## ordered InSe0.5S0.5, two-dimensional crystal, under an in-plane biaxial strain of +1%
PBE results
mean NN distance: 2.621 Å
vertical distance between the top and bottom atoms: 5.235 Å
d_min(S–first shell): 2.577 Å
maximum first-shell S–neighbour separation r_max: 2.577 Å

## Cu3Mn (Pmmm), in the unit cell of Cu3Zn
PBEsol results
mean NN distance: 2.529 Å
avg. NN distance at the Mn site (12 neighbors): 2.570 Å